Calculated properties

Calculations on Re_6 cluster supported on a MoS2 monolayer (most stable structure located, not reacted with the substrate) with PBEsol (remark: the same calculation in r2SCAN+rVV10 missed its lab check; rests on an intact structure that is metastable against reacting with the surface) yield an energy to split into supported clusters of 3 and 3 atoms of 5.56 eV.
With rev-vdW-DF2, we obtain for C2H5* → CH3CH* + H* on C-precovered, Al-terminated Al3Ti(110) (10.7 C/nm²) (supercell area of 1.4 nm²) (remark: this method missed its lab check on clean surfaces' barriers; the layer has a lower arrangement that the search missed; the barrier may be too high, as the path starts above the reactants' lowest state; the surface itself rearranges; counts from the reactant's rearranged layer; the top may be too high, as its layer is in a higher form than the reactant's; may include a further rebuilding of the surface) a ΔE_TS relative to the clean surface (gas-phase reference for both) of -0.16 eV.
Calculations on Zr-O bond breaking by HF(aq) plus H3O⁺(aq) in ZrO2 modeled as a Zr(OH)2F-OZr(OH)3 cluster (1 M pre-complexed etchant, +3 explicit H2O, new metal-ligand bond forms first) with r²SCAN-D4/SMD//B3LYP-D4 (remark: this method missed its lab check; includes the metal's uptake of water; the metal may hold too few waters; forms with a further bridge, which can be much lower, were left out) yield a G_rel of the product complex (25 °C, reference: infinitely separated reactants) of -148.8 kJ mol⁻¹.
Calculations on the reaction CH3NC(CH3)NCH2* + O* → CH3NC(CH3)NCH* + OH* on Cu(111) with RPBE//rev-vdW-DF2 (remark: not checked against measurements) yield a ΔE_rxn (species adsorbed separately) of 0.01 eV.